| Compound | Symmetry | Case | Functional | Result |
|---|---|---|---|---|
| trigonal ordered Ga0.5Al0.5As | P3m1, No. 156 | under biaxial strain of +1.5% in the (0001) plane, other dimensions fixed | GGA-PBEsol | strain energy E_s 5.267 meV/atom; average of the two in-plane principal stresses (tension taken as positive) 2.484 GPa |
| RaAl2H6 | R3m | - | HSE | computed E_g^dir 2.772 eV |